| formula | symmetry | theory | result |
|---|---|---|---|
| PbEuI₄ | C2/m | r2SCAN+rVV10 | avg. Bader charge (Pb) 1.00 e; avg. Bader charge (Eu) 1.46 e; avg. Bader charge (I) -0.62 e |
| Sr₃YCoO₆ | R3̄c | r2SCAN+U | avg. Bader charge (Sr) 1.58 e; avg. Bader charge (Y) 2.10 e; avg. Bader charge (Co) 1.39 e; avg. Bader charge (O) -1.37 e |